Simulation summary

When the Li–As pair (neutral atoms, isolated) (zero of energy at infinitely separated atoms, lowest electronic state obtained) is calculated with scalar-relativistic ωB97M-V (remark: not checked against measurements), the pair potential V(r) at r = 1.4 Å is 4.848 eV, the pair potential V(r) at r = 1.5 Å is 3.252 eV, the pair potential V(r) at r = 1.6 Å is 1.771 eV, the pair potential V(r) at r = 1.8 Å is 0.003 eV and the pair potential V(r) at r = 2 Å is -1.162 eV.